DFT results

A C atom (in a molecule with no bond to the surface; bonded to 2 H, N and C; one of 4 alike) of intact adsorbed Zr(NEtMe)4 on CH3-terminated amorphous SiO2 (4.1 Si-CH3 nm⁻²) (coverage 0.69 × 10¹⁴ cm⁻²) was studied in r2SCAN on r2SCAN+rVV10 geometries (remark: one small patch, and a learned potential made the glass), where its Bader charge on C in the ground state equals 0.46 e, its net Bader charge of the core-ionized carbon atom, core-hole charge included equals -0.71 e, its increase in the adsorbate's Bader electron population with the core hole (an overestimate of the charge transfer) equals 0.05 and its initial-state ΔBE(C 1s) range across like atoms (max − min) equals 0.11 eV.
A C atom (bonded to 3 H and N; one of 3 alike) of intact adsorbed NMe3 on bare Ru(0001) (coverage 0.99 per nm²) was studied in r2SCAN on r2SCAN+rVV10 geometries, where its Bader charge on C in the ground state equals 0.26 e, its net Bader charge of the core-ionized carbon atom, core-hole charge included equals -0.80 e and its increase in the adsorbate's Bader electron population with the core hole (an overestimate of the charge transfer) equals 0.40.
A C atom (in C5H15N2Si; bonded to 3 H and N; C-N 1.45 Å; one of 2 alike) of reacted SiMe2(NMe2)2 (split into C5H15N2Si (on Mo) and CH3 (on Mo)) on bare Mo(110) surface (coverage 0.89 × 10¹⁴ cm⁻²) was studied in r2SCAN on r2SCAN+rVV10 geometries (remark: other products may be lower), where its Bader charge on C in the ground state equals 0.34 e, its net Bader charge of the core-ionized carbon atom, core-hole charge included equals -0.76 e, its increase in the adsorbate's Bader electron population with the core hole (an overestimate of the charge transfer) equals 0.51 and its initial-state ΔBE(C 1s) range across like atoms (max − min) equals 0.30 eV.
A C atom (in C7H6O; bonded to 3 C) of reacted benzaldehyde (inserted into a surface Si-Si bond) on Si(100)-(2×1), with one Cl on each dimer atom (coverage 0.85 per nm²) was studied in r2SCAN on r2SCAN+rVV10 geometries (remark: other products may be lower), where its Bader charge on C in the ground state equals -0.05 e, its net Bader charge of the core-ionized carbon atom, core-hole charge included equals -1.22 e and its increase in the adsorbate's Bader electron population with the core hole (an overestimate of the charge transfer) equals 0.20.
Within r2SCAN on r2SCAN+rVV10 geometries, a C atom (in C9H17HfN2O3; bonded to H, 2 C and Hf; C-C 1.42 to 1.52 Å, C-Hf 2.43 Å; one of 2 alike) of the adsorbed product of the step O-Hf(C5H5)(NMe2)2* + O3 → O-Hf(NMe2)2(C5H5O3)* (earlier: HfCp(NMe2)3 binds at O-H and loses NMe2 as HNMe2) on monoclinic HfO2(-111) hydroxylated to 2.3 bridged and 2.3 terminal OH groups/nm² (coverage 0.76 × 10¹⁴ cm⁻²) (remark: the product may have lower forms) is found to have a Bader charge on C in the ground state of -0.24 e, a net Bader charge of the core-ionized carbon atom, core-hole charge included of -1.22 e, an increase in the adsorbate's Bader electron population with the core hole (an overestimate of the charge transfer) of 0.19 and an initial-state ΔBE(C 1s) range across like atoms (max − min) of 0.31 eV.